Computed values

Task: estimate the r²SCAN result for La4Pd7Au (P-1).
Answer: number of electrons in occupied 5d states per Au atom 9.6 and occupied Au 5d band center relative to the Fermi level -5.11 eV

Q: What does r2SCAN+rVV10 give for C4H14O8P2Zn (C2/c)?
A: The number of electrons in occupied 3d states per Zn atom is 9.9, the barycentre of the filled part of the Zn 3d band referenced to the valence band edge Ev is -3.51 eV, the number of electrons in occupied 1s states per H atom is 0.6, the barycentre of the filled part of the H 1s band referenced to the valence band edge Ev is -4.60 eV, the number of electrons in occupied 2p states per C atom is 3.3 and the barycentre of the filled part of the C 2p band referenced to the valence band edge Ev is -3.24 eV.

Q: What does r²SCAN give for Co1 In1 La5 (P4/mmm)?
A: The number of electrons in occupied 5d states per La atom is 2.3, the occupied La 5d band center relative to the Fermi level is -1.32 eV, the number of electrons in occupied 4f states per La atom is 0.2, the occupied La 4f band center relative to the Fermi level is -0.95 eV, the number of electrons in occupied 3d states per Co atom is 7.8 and the occupied Co 3d band center relative to the Fermi level is -1.89 eV.

Q: What does r²SCAN give for Ga3 N3 Sc4 Ti2 (C2/c)?
A: The number of electrons in occupied 4p states per Ga atom is 2.4, the occupied Ga 4p band center relative to the Fermi level is -2.39 eV, the number of electrons in occupied 2p states per N atom is 4.2 and the occupied N 2p band center relative to the Fermi level is -4.56 eV.

Task: estimate the r²SCAN result for Sr2Cu4Zn3Ga (P-4m2).
Answer: number of electrons in occupied 3d states per Cu atom 9.8, occupied Cu 3d band center relative to the Fermi level -3.08 eV, number of electrons in occupied 3d states per Zn atom 10, occupied Zn 3d band center relative to the Fermi level -7.38 eV, number of electrons in occupied 4s states per Ga atom 1.6 and occupied Ga 4s band center relative to the Fermi level -6.16 eV

Task: estimate the r²SCAN result for As1 C2 Ta3 (P6_3/mmc).
Answer: number of electrons in occupied 5d states per Ta atom 3.9, number of electrons in occupied 2p states per C atom 3.4, occupied C 2p band center relative to the Fermi level -5.15 eV, number of electrons in occupied 4s states per As atom 1.5, occupied As 4s band center relative to the Fermi level -12.35 eV and number of electrons in occupied 4p states per As atom 3.6

Q: What does r²SCAN give for Cr1 Ge3 Pt4 Sr2 (P-4m2)?
A: The number of electrons in occupied 4p states per Ge atom is 3.1 and the occupied Ge 4p band center relative to the Fermi level is -3.65 eV.

Task: estimate the r2SCAN+rVV10 result for K2 S6 Te1 Y2 (C2/m).
Answer: number of electrons in occupied 3p states per S atom 4.8 and barycentre of the filled part of the S 3p band referenced to the valence band edge Ev -1.80 eV

Q: What does r2SCAN+rVV10 give for C8H6CdClN3O3S (P2_1)?
A: The number of electrons in occupied 2p states per N atom is 3.5, the barycentre of the filled part of the N 2p band referenced to the valence band edge Ev is -4.85 eV, the number of electrons in occupied 1s states per H atom is 0.7, the barycentre of the filled part of the H 1s band referenced to the valence band edge Ev is -5.88 eV, the number of electrons in occupied 3p states per S atom is 1.5 and the barycentre of the filled part of the S 3p band referenced to the valence band edge Ev is -6.33 eV.

Q: What does r²SCAN give for Na2 Sn3 Zn1 (Cm)?
A: The number of electrons in occupied 3d states per Zn atom is 10, the occupied Zn 3d band center relative to the Fermi level is -7.61 eV, the number of electrons in occupied 5s states per Sn atom is 1.6, the occupied Sn 5s band center relative to the Fermi level is -7.47 eV, the number of electrons in occupied 5p states per Sn atom is 3.1 and the occupied Sn 5p band center relative to the Fermi level is -2.76 eV.

Task: estimate the r²SCAN result for Ga1 Pt6 Sn1 (I-42m).
Answer: number of electrons in occupied 5s states per Sn atom 1.4, occupied Sn 5s band center relative to the Fermi level -8.17 eV, number of electrons in occupied 5p states per Sn atom 2.4 and occupied Sn 5p band center relative to the Fermi level -5.47 eV

Task: estimate the r²SCAN result for Ba8Au5Ge (I-4).
Answer: number of electrons in occupied 4p states per Ge atom 4.3 and occupied Ge 4p band center relative to the Fermi level -1.08 eV

Q: What does r²SCAN give for Au2 Er2 In1 (P4/mbm)?
A: The number of electrons in occupied 5p states per In atom is 2.4 and the occupied In 5p band center relative to the Fermi level is -2.42 eV.

Task: estimate the r²SCAN result for Au2 Pd3 Sb2 (C2/m).
Answer: number of electrons in occupied 4d states per Pd atom 9.4, occupied Pd 4d band center relative to the Fermi level -3.22 eV, number of electrons in occupied 5d states per Au atom 9.7, occupied Au 5d band center relative to the Fermi level -4.42 eV, number of electrons in occupied 5s states per Sb atom 1.7 and occupied Sb 5s band center relative to the Fermi level -9.67 eV

Task: estimate the r²SCAN result for Cu1 La1 Pt2 Zn1 (I-4m2).
Answer: number of electrons in occupied 5d states per La atom 2.1, occupied La 5d band center relative to the Fermi level -3.13 eV, number of electrons in occupied 4f states per La atom 0.2, occupied La 4f band center relative to the Fermi level -2.52 eV, number of electrons in occupied 5d states per Pt atom 9.1 and occupied Pt 5d band center relative to the Fermi level -3.40 eV

Task: estimate the r2SCAN+U result for MgMo2O4 (Cm).
Answer: number of electrons in occupied 4d states per Mo atom 4.1, barycentre of the filled part of the Mo 4d band referenced to the valence band edge Ev -3.48 eV, number of electrons in occupied 2p states per O atom 5.1 and barycentre of the filled part of the O 2p band referenced to the valence band edge Ev -4.53 eV

Q: What does r2SCAN+rVV10 give for I10 La6 Os1 (P-1)?
A: The number of electrons in occupied 5p states per I atom is 5.3 and the barycentre of the filled part of the I 5p band referenced to the valence band edge Ev is -4.02 eV.

Q: What does r²SCAN give for Ag2 B1 F1 O2 (Cmcm)?
A: The number of electrons in occupied 2p states per F atom is 5.5 and the barycentre of the filled part of the F 2p band referenced to the valence band edge Ev is -5.87 eV.

Q: What does r²SCAN give for Al1 Mg5 Pd1 (P4/mmm)?
A: The number of electrons in occupied 4d states per Pd atom is 9.7, the occupied Pd 4d band center relative to the Fermi level is -3.38 eV, the number of electrons in occupied 3p states per Al atom is 3.7 and the occupied Al 3p band center relative to the Fermi level is -2.12 eV.

Q: What does r2SCAN+rVV10 give for Ag2 Br6 Tc1 (R-3)?
A: The number of electrons in occupied 4d states per Ag atom is 9.9, the barycentre of the filled part of the Ag 4d band referenced to the valence band edge Ev is -2.05 eV, the number of electrons in occupied 4d states per Tc atom is 5.3, the barycentre of the filled part of the Tc 4d band referenced to the valence band edge Ev is -3.15 eV, the number of electrons in occupied 4p states per Br atom is 5.3 and the barycentre of the filled part of the Br 4p band referenced to the valence band edge Ev is -2.54 eV.

Task: estimate the r²SCAN result for P1 Pt1 Yb1 (P-6m2).
Answer: number of electrons in occupied 5d states per Yb atom 1.8, number of electrons in occupied 4f states per Yb atom 13.6, occupied Yb 4f band center relative to the Fermi level -0.65 eV, number of electrons in occupied 5d states per Pt atom 8.9, occupied Pt 5d band center relative to the Fermi level -3.93 eV and number of electrons in occupied 3p states per P atom 3.7

Task: estimate the r2SCAN+rVV10 result for Br6 Ce1 Cs1 Tl1 (P-31c).
Answer: number of electrons in occupied 5p states per Cs atom 6.0, barycentre of the filled part of the Cs 5p band referenced to the valence band edge Ev -6.65 eV, number of electrons in occupied 6s states per Tl atom 2.0, barycentre of the filled part of the Tl 6s band referenced to the valence band edge Ev -2.93 eV, number of electrons in occupied 6p states per Tl atom 0.8 and number of electrons in occupied 5d states per Ce atom 2.0

Task: estimate the r²SCAN result for NaLiCO3 (P1).
Answer: number of electrons in occupied 2p states per C atom 1.4, barycentre of the filled part of the C 2p band referenced to the valence band edge Ev -6.01 eV, number of electrons in occupied 2p states per O atom 4.9 and barycentre of the filled part of the O 2p band referenced to the valence band edge Ev -3.10 eV

Task: estimate the r²SCAN result for Al1 C1 Ta2 (R3m).
Answer: number of electrons in occupied 5d states per Ta atom 4.0, occupied Ta 5d band center relative to the Fermi level -3.58 eV, number of electrons in occupied 3p states per Al atom 2.2, occupied Al 3p band center relative to the Fermi level -3.56 eV, number of electrons in occupied 2p states per C atom 3.2 and occupied C 2p band center relative to the Fermi level -5.31 eV

Q: What does r²SCAN give for Ag1 Ga1 Mg2 (P4/mmm)?
A: The number of electrons in occupied 4d states per Ag atom is 9.9, the occupied Ag 4d band center relative to the Fermi level is -5.51 eV, the number of electrons in occupied 4s states per Ga atom is 1.6, the occupied Ga 4s band center relative to the Fermi level is -6.20 eV, the number of electrons in occupied 4p states per Ga atom is 3.2 and the occupied Ga 4p band center relative to the Fermi level is -2.88 eV.

Q: What does r²SCAN give for TmRhIn (P-62m)?
A: The number of electrons in occupied 5p states per In atom is 2.1 and the occupied In 5p band center relative to the Fermi level is -2.77 eV.

Q: What does r²SCAN give for K2YNpO6 (Fm-3m)?
A: The number of electrons in occupied 3p states per K atom is 6.0, the barycentre of the filled part of the K 3p band referenced to the valence band edge Ev is -11.61 eV, the number of electrons in occupied 4d states per Y atom is 1.2, the barycentre of the filled part of the Y 4d band referenced to the valence band edge Ev is -2.32 eV, the number of electrons in occupied 6d states per Np atom is 1.8 and the barycentre of the filled part of the Np 6d band referenced to the valence band edge Ev is -2.94 eV.

Task: estimate the r²SCAN result for ScPd9Sb2 (P4/mmm).
Answer: number of electrons in occupied 3d states per Sc atom 1.7, occupied Sc 3d band center relative to the Fermi level -2.86 eV, number of electrons in occupied 4d states per Pd atom 9.4, occupied Pd 4d band center relative to the Fermi level -3.09 eV, number of electrons in occupied 5s states per Sb atom 1.6 and occupied Sb 5s band center relative to the Fermi level -10.10 eV

Task: estimate the r2SCAN+U+rVV10 result for Br6 Cu1 Na1 Np1 (P-31c).
Answer: number of electrons in occupied 3d states per Cu atom 9.9, barycentre of the filled part of the Cu 3d band referenced to the valence band edge Ev -1.21 eV, number of electrons in occupied 6d states per Np atom 2.2, number of electrons in occupied 5f states per Np atom 3.9, barycentre of the filled part of the Np 5f band referenced to the valence band edge Ev -1.28 eV and number of electrons in occupied 4p states per Br atom 5.4

Q: What does r²SCAN give for Mg6Ga3Sn (P21/c)?
A: The number of electrons in occupied 5p states per Sn atom is 3.8 and the occupied Sn 5p band center relative to the Fermi level is -2.83 eV.

Task: estimate the r²SCAN result for Hf2Ir3Al (P63/mmc).
Answer: number of electrons in occupied 5d states per Hf atom 2.9, occupied Hf 5d band center relative to the Fermi level -3.12 eV, number of electrons in occupied 5d states per Ir atom 8.0, occupied Ir 5d band center relative to the Fermi level -3.48 eV, number of electrons in occupied 3p states per Al atom 2.3 and occupied Al 3p band center relative to the Fermi level -4.33 eV

Q: What does r²SCAN give for Ga1 In4 Sn5 (Cmmm)?
A: The number of electrons in occupied 4p states per Ga atom is 1.8, the occupied Ga 4p band center relative to the Fermi level is -4.29 eV, the number of electrons in occupied 5s states per Sn atom is 1.6, the occupied Sn 5s band center relative to the Fermi level is -6.45 eV, the number of electrons in occupied 5p states per Sn atom is 2.3 and the occupied Sn 5p band center relative to the Fermi level is -3.19 eV.